With HSE06 hybrid DFT, we obtain for a neutral Si-on-Li antisite in Li2IrSi3 (space group P63/mmc) (36-atom cell, from the pure elements) (remark: doubtful: it includes the strain energy of another functional's geometry) a formation energy of 1.75 eV.
Calculations on a neutral Ge-on-Bi antisite (5-fold site) in Ba2GeBi5 (space group I4mm) (32-atom cell, from the pure elements) with r2SCAN meta-GGA (remark: doubtful: the cells may differ in a second way, such as a distortion that only some of them made, so their differences needn't come from the stated change) yield a formation energy of 0.40 eV.
Calculations on a neutral fluorine-site vacancy (VF) in BiSF (space group No. 62) (24-atom cell, from the pure elements) with r2SCAN+D3(BJ) yield a formation energy of 4.53 eV.
Calculations on neutral antisite hafnium on the copper sublattice (HfCu) (11-fold site) in SrHfCu4Al2 (space group No. 187) (32-atom cell, from the pure elements) with HSE06 hybrid DFT (remark: doubtful: it includes the strain energy of another functional's geometry) yield a formation energy of 2.09 eV.
With r2SCAN meta-GGA, we obtain for neutral hydrogen in an interstitial position (H_i) in WPd4 (space group No. 166) (35-atom cell, from the pure elements) a formation energy of -0.10 eV.
Calculations on a neutral gallium-site vacancy (VGa) (next to 2 N) in Ga5NAs4 (space group No. 44) (30-atom cell, from the pure elements) with DFT (PBEsol) yield a formation energy of 2.28 eV.
Calculations on a neutral Zr vacancy (site 2 of 5) in HfZr12Zn3 (space group P4/mmm) (32-atom cell, from the pure elements) with r2SCAN+rVV10 yield a formation energy of 1.70 eV.
Calculations on a neutral selenium-site vacancy (VSe) (site 2 of 2) in ZrSe2 (space group No. 194) (36-atom cell, Se-rich) with r2SCAN+D3(BJ)-ATM (remark: doubtful: it includes the strain energy of another functional's geometry) yield a formation energy of 2.12 eV.
With MACE-MPA-0 (machine-learned potential), we obtain for a neutral oxygen-site vacancy (VO) in Sr2Zn2Sb2O (space group No. 194) (42-atom cell, from the pure elements) a formation energy of 3.90 eV.
With HSE06 hybrid DFT, we obtain for a neutral oxygen-site vacancy (VO) (site 3 of 3) in BaSn2O3 (space group No. 29) (24-atom cell, from the pure elements) (remark: doubtful: it includes the strain energy of another functional's geometry) a formation energy of 3.98 eV.
With vdW-DF2, we obtain for a neutral palladium-site vacancy (VPd) (site 1 of 4) in Pd9Al2Bi (space group No. 123) (48-atom cell, from the pure elements) (remark: doubtful: it includes the strain energy of another functional's geometry) a formation energy of -0.55 eV.
Calculations on a neutral Mo vacancy (next to 6 Nb and 2 Ti) in TiNb5Mo6 (space group Immm) (24-atom cell, from the pure elements) with PET-OMAD-S (machine-learned potential) yield a formation energy of 2.50 eV.
Calculations on a neutral Au vacancy in YRhAu2 (space group P4/mmm) (32-atom cell, from the pure elements) with DFT (PBEsol) (remark: doubtful) yield a formation energy of 1.43 eV.
Calculations on a neutral selenium-site vacancy (VSe) (site 1 of 2) in ordered Cd0.75Zn0.25Se0.5Te0.5 (space group No. 160) (32-atom cell, from the pure elements) with DFT (PBEsol) yield a formation energy of 2.89 eV.
Calculations on the neutral tellurium self-interstitial (Te_i) in CaMo6Te6 (space group No. 174) (26-atom cell, from the pure elements) with revTPSS (remark: doubtful: it includes the strain energy of another functional's geometry) yield a formation energy of 1.72 eV.
Calculations on a neutral Al vacancy in MnAlGe (space group Pnma) (24-atom cell, from the pure elements) with r2SCAN meta-GGA (remark: doubtful: the cells may be in different spin or electronic states, so their differences needn't come from the stated change) yield a formation energy of 2.11 eV.
Calculations on neutral antisite hafnium on the rhodium sublattice (HfRh) in Hf2Ti3Rh (space group No. 166) (24-atom cell, from the pure elements) with DFT (PBEsol) yield a formation energy of 3.47 eV.
With MACE-MPA-0 (machine-learned potential), we obtain for neutral antisite phosphorus on the arsenic sublattice (PAs) (next to 3 Ga and 1 In) in InGa2PAs2 (space group No. 8) (36-atom cell, from the pure elements) a formation energy of -0.05 eV.
Calculations on a neutral phosphorus-site vacancy (VP) (site 1 of 4) in ordered In0.25Al0.75P (space group No. 160) (32-atom cell, from the pure elements) with vdW-DF-cx (remark: doubtful: it includes the strain energy of another functional's geometry) yield a formation energy of 2.21 eV.
Calculations on a neutral arsenic-site vacancy (VAs) (site 1 of 2) in GaAl2N2As (space group No. 1) (24-atom cell, from the pure elements) with optB88-vdW (remark: doubtful: it includes the strain energy of another functional's geometry) yield a formation energy of 0.81 eV.
With PET-MAD-S 1.6 (machine-learned potential), we obtain for the neutral arsenic self-interstitial (As_i) in In4Ga2PAs5 (space group No. 1) (36-atom cell, from the pure elements) a formation energy of 2.20 eV.
With DFT (PBEsol), we obtain for a neutral sodium-site vacancy (VNa) in KNaNbOF5 (space group No. 129) (36-atom cell, from the pure elements) a formation energy of 6.36 eV.
With HSE06 hybrid DFT, we obtain for a neutral gold-site vacancy (VAu) (11-fold site) in Au7Cu2 (space group No. 189) (27-atom cell, Au-rich) (remark: doubtful: it includes the strain energy of another functional's geometry) a formation energy of 0.41 eV.
With r2SCAN-L, we obtain for a neutral silicon-site vacancy (VSi) in PdNi3GeSi3 (space group No. 146) (32-atom cell, from the pure elements) (remark: doubtful: it includes the strain energy of another functional's geometry) a formation energy of -1.31 eV.
Calculations on a neutral scandium-site vacancy (VSc) in MgY3Sc3Se8 (space group No. 166) (30-atom cell, from the pure elements) with PET-MAD-S 1.6 (machine-learned potential) yield a formation energy of 0.96 eV.
Calculations on a neutral Sr vacancy in a sheet of Sr2CaI6 (45-atom cell, from the pure elements) with DFT-LDA (remark: doubtful: it includes the strain energy of another functional's geometry) yield a formation energy of 7.51 eV.
Calculations on a neutral tellurium-site vacancy (VTe) (site 3 of 6) in ordered W0.25Mo0.75S0.5Te1.5 (space group No. 8) (24-atom cell, from the pure elements) with DFT-LDA (remark: doubtful: it includes the strain energy of another functional's geometry) yield a formation energy of 3.16 eV.
With DFT (PBEsol), we obtain for neutral nitrogen in an interstitial position (N_i) in KCr4O8 (space group No. 87) (26-atom cell, from the pure elements) a formation energy of 3.35 eV.
Calculations on the neutral tin self-interstitial (Sn_i) in ordered Sn0.5Si0.25Ge0.25O2 (space group No. 5) (24-atom cell, from the pure elements) with PBEsol+D3(BJ) (remark: doubtful: it includes the strain energy of another functional's geometry) yield a formation energy of 0.44 eV.
With PET-OMAD-S (machine-learned potential), we obtain for a neutral silicon-site vacancy (VSi) (site 2 of 4) in ZrMoSi4C6 (space group No. 25) (48-atom cell, from the pure elements) a formation energy of 5.76 eV.
Calculations on neutral antisite germanium on the magnesium sublattice (GeMg) in MgRuCoGe (space group No. 216) (32-atom cell, from the pure elements) with r2SCAN meta-GGA yield a formation energy of -0.79 eV.
With PET-OMat-S (machine-learned potential), we obtain for a neutral titanium-site vacancy (VTi) in Zr2TiMoC4 (space group No. 12) (32-atom cell, from the pure elements) a formation energy of 6.65 eV.